First-principles data

At the PET-OMAD-S (machine-learned potential) level, ordered In₀.₄Ga₀.₄Al₀.₂P in I4̄m2, No. 119 (remark: without LO-TO splitting) shows a top zone-centre optical mode of 430 1/cm.

According to EAM (force field), AgCu8 in I4/mmm (+1.6% biaxial strain in the (001) plane) (remark: without LO-TO splitting) has a top zone-centre optical mode of 256 1/cm.

At the DFT-PBEsol level, Bi₃Ga₅InP₃ in P3m1, No. 156 (remark: without LO-TO splitting) shows a top zone-centre optical mode of 326 1/cm.

At the r2SCAN+rVV10 level, Cd2MnI5Cl in Cm (+3% uniaxial strain along [100], other dimensions held) (remark: without LO-TO splitting) shows a top zone-centre optical mode of 190 1/cm.